{"formula": "rutile SnO2(110) after hydroxylation to 4.7 terminal and 4.7 bridging OH per nm² and Br exchange of 0.8 OH per nm²", "case": "1.29 nm² cell", "xc": "r2SCAN+rVV10", "remark": "sensitive to the slab's thickness", "shift of the vacuum level from the unmodified surface (against the potential deep in the slab) [eV]": 0.18}
{"formula": "OH/H-terminated GaN(10-10) (OH on every top Ga, H on every top N) with 8.1 HCl nm⁻² adsorbed", "case": "0.99 nm² cell", "xc": "HSE06//r2SCAN+rVV10", "remark": "a rebuilt layer, which a real surface needn't reach", "shift of the vacuum level from the unmodified surface (against the potential deep in the slab) [eV]": 1.81}